hexagonal intermetallic V2Be3Zn [P63/mmc, #194]; r²SCAN; atomic volume: 10.6 Å³/atom
Mo3O4 [P63/m]; r²SCAN; atomic volume: 12.5 Å³/atom
cubic iron germanide (Fe7Ge) [Im-3m, #229]; r²SCAN; atomic volume: 11.9 Å³/atom
TlBa2O4 [I4/mmm]; r²SCAN; atomic volume: 17.8 Å³/atom
orthorhombic tungsten iron boride (W4FeB4) [Immm, #71]; r²SCAN; atomic volume: 10.5 Å³/atom
orthorhombic cesium telluride (Cs2Te3) [Immm, #71]; HSE06; atomic volume: 44.3 Å³/atom
rhombohedral Bi2Sb2Te3 [R-3m, #166]; r²SCAN+D4; atomic volume: 33.7 Å³/atom
monoclinic calcium iron palladium hydride (Ca2FePdH6) [C2/m, #12]; r²SCAN; atomic volume: 10.6 Å³/atom